DFT results

* MnO (P63mc), using the CdO cell parameters: SCAN+rVV10 net magnetic moment μ 2.50 μ_B/atom
* CaNi4O8 (R-3m), uniaxially strained by -1.5% along [0001]: v2-sregTM net magnetic moment μ 0.15 μ_B/atom
* InCrO2 (R-3m), (11-20) plane strained biaxially by +0.5%: HLE17 net magnetic moment μ 0.76 μ_B/atom
* MgPb2Fe2S5 (R3m): OFR2 net magnetic moment μ 0.79 μ_B/atom
* GdAsO4 (I41/amd): PBE0 net magnetic moment μ 1.17 μ_B/atom
* NiWO4 (P2/c), +3% biaxial strain in the (100) plane: r²SCAN+rVV10 (remark: not the ground state) net magnetic moment μ 0.33 μ_B/atom
* spinel Ni2GeO4, P = 4 GPa: r²SCAN+rVV10 net magnetic moment μ 0.57 μ_B/atom
* SrCaIr2Fe2Ge4 (C222): optB86b-vdW net magnetic moment μ 0.25 μ_B/atom